Cl_i in a-In-Ga-O (In:Ga = 1:2)
functional: HSE06 (relaxed in HSE06)
remark: a learned potential made the glass; not checked against measurements; a lower hop is often missed; one hop doesn't show how mobile it is
standard deviation across sites of the lowest single-hop activation energy of Cl, charge -1: 0.54 eV

H interstitial in amorphous Al-Sn-Zn-O (Al:Sn:Zn = 1:2:4)
functional: hybrid DFT (HSE06)
remark: a learned potential made the glass; not checked against measurements; a larger cell would probably lower r2SCAN's barrier at some sites
site-to-site standard deviation of the minimum single-hop barrier from metal-bound H to a hydroxyl, q = -1: 0.37 eV

oxygen vacancy in amorphous mixed In–W oxide, metal ratio In:W = 5:1
functional: DD-PBE0
remark: a learned potential made the glass; not checked against measurements; only 12 of 24 sites gave a value; in r2SCAN it would probably ionise first at most sites; a larger cell would probably lower r2SCAN's barrier at some sites
inter-site standard deviation of the lowest single-step vacancy migration energy, charge 0: 0.76 eV

an O vacancy in amorphous In-Y oxide (In:Y = 5:1)
functional: DD-PBE0
remark: a learned potential made the glass; not checked against measurements; only 6 of 12 sites gave a value; in r2SCAN it would probably ionise first at most sites; a larger cell would probably lower r2SCAN's barrier at most sites
inter-site standard deviation of the lowest single-step vacancy migration energy, charge 0: 0.43 eV